Formula  Space group  System  Functional  Remark  Result  experiment
BaPtAl2  Cmcm, No. 63  -  HSE06  -  cell volume per atom 24.4 Å3/atom  -
Cr2N  Pbcn, No. 60  -  HSE06  -  computed band gap E_g 0.00 eV  Cr2N (P-31m): band gap = 0 eV (metallic, no gap)
ilmenite MgTiO3  -  ordered R-3 structure with 25% unlike-atom pairs  PBE0  -  computed band gap E_g 6.10 eV  MgTiO3 (R-3): band gap = 3.7 eV (298 K)
RhSn2  Cmce, No. 64  uniaxially strained by +2% along [100]  r2SCAN  doubtful: the average over energy may be far from the value at the Fermi level itself, and can even change the other way  DOS near E_F (about ±0.4 eV) 0.350 states/eV per atom  -
Pd2CoNiSb8  P-1  +0.75% biaxial strain in the (001) plane  SevenNet-0 (machine-learned potential)  -  cell volume per atom 22.3 Å3/atom  -
CrPt6Au  P4/mmm, No. 123  ferromagnetic (100) sheets with alternating magnetization  r2SCAN  -  magnetic moment per atom 0.00 μB per atom  -
hexagonal CrSi2  -  +2% axial strain along [11-20] at fixed cross-section  r2SCAN  -  computed band gap E_g 0.55 eV  unstrained CrSi2 (C40 hexagonal, P6222): band gap = 0.35 eV (indirect)
ordered In0.6Al0.4P0.2Sb0.8  C2, No. 5  -  mTASK  -  computed E_g^dir 1.574 eV  -
Fe3Pt2Pd  P4/mmm  spins up-up-down  HSE06  -  DOS near E_F (about ±0.4 eV) 0.337 states/eV per atom; near-E_F spin polarization -4.85 %; maximum site-projected spin moment 3.497 μ_B; energy relative to the FM-initialized state 157.8 meV per Fe atom  -
MnCoGe  P6_3/mmc, No. 194  uniaxially strained by -0.75% along [11-20]  MACE-MPA-0 (machine-learned potential)  -  strain energy 0.530 meV/atom; stress along the uniaxial loading direction (positive for tension) -1.795 GPa  -
ordered NaAgGe0.5Sn0.5  P-6m2, No. 187  -  PBEsol  -  R(589 nm) 69.83 %; real part of the complex refractive index at 589 nm 1.956; k (589 nm) 4.147; real part of the complex refractive index at 193 nm 0.834; k (193 nm) 1.569  -
ordered GeS0.5Se0.25Te0.25  R3m, No. 160  ordered R3m structure with 10% unlike-atom pairs  r2SCAN  -  ρ 4.985 g/cm^3; ⟨d_NN⟩ 2.618 Å; unit-cell parameter a 3.911 Å; lattice parameter c 84.67 Å  -
Cd3Be5S4Se4  P3m1, No. 156  -  r2SCAN  -  effective mass of electrons 0.30 m_e  -
Al13C2  R-3m  -  PBEsol  -  cell volume per atom 20.5 Å3/atom  -
Cs5AuO2Se  P4/mmm, No. 123  -  B1WC  -  computed E_g^dir 2.461 eV; median photon energy hν for optical transitions 7.928 eV  -
C10H12Cl2CuN4O2  P-1  -  GAM  doubtful: it includes the strain energy of another functional's geometry  E_f -0.21 eV per atom  -
Sc4Ag2HgAl  R-3m, No. 166  fixed Sc4Ag2ZnAl cell  PET-OMat-S (machine-learned potential)  -  bulk modulus K 91 GPa  -
MnFe2PtNi2  Pmmm, No. 47  -  SevenNet-l3i5 (machine-learned potential)  doubtful: it relaxed to a cell whose proportions differ from the given one's by over 8%  bulk modulus K 220 GPa  -
Nb2FeIr2CoAl2  P-4m2  -  r2SCAN  -  DOS near E_F (about ±0.2 eV) 0.380 states/eV per atom; near-E_F spin polarization 92.10 %; maximum site-projected spin moment 1.574 μ_B  -
CO2  Pbcn, No. 60  -  DD-r2SCANH  -  computed band gap E_g 12.03 eV  -
BaYRe4P4  P4/mmm, No. 123  pressure: 3 GPa  r2SCAN  -  cell volume per atom 18.1 Å3/atom  -
Mo2IrO6  P-3m1, No. 164  -  OFR2  not the ground state  magnetic moment per atom 0.43 μB per atom  -
Cs3TaSe4  I-42m, No. 121  pressure: 1.5 GPa  HSE06  -  computed E_g^dir 3.093 eV; hole effective mass (harmonic mean over directions) 1.770 m_e  -
RbLi2BrCl2  Immm, No. 71  uniaxially strained by +0.8% along [010]  N12-SX  -  effective mass of electrons 0.41 m_e  -
AgCuIn2S4  P1  -  PBEsol  -  E_f -0.44 eV per atom  -
IrRhNi2Al4  R-3m, No. 166  -  r2SCAN  -  DOS near E_F (about ±0.2 eV) 0.549 states/eV per atom  -
Ga4B3As7  R3m, No. 160  -  r2SCAN  -  hole effective mass (harmonic mean over directions) 0.154 m_e  -
SrNiZnSi  R3m, No. 160  -  SevenNet-l3i5 (machine-learned potential)  -  bulk modulus K 64 GPa  -
Al2W2O7  C2/m, No. 12  -  PBEsol  -  DOS near E_F (about ±0.4 eV) 0.239 states/eV per atom  -
Ta7Ni  Im-3m, No. 229  -  HSE06  -  computed band gap E_g 0.00 eV  -
CuSiPS  R3m, No. 160  -  HSE06  -  computed E_g^dir 1.867 eV; median photon energy hν for optical transitions 5.819 eV  -
Ga5AlAs4Sb2  P3m1, No. 156  -  r2SCAN  -  unit-cell parameter a 4.109 Å; lattice parameter c 20.36 Å; ρ 5.124 g/cm^3; ⟨d_NN⟩ 2.491 Å  -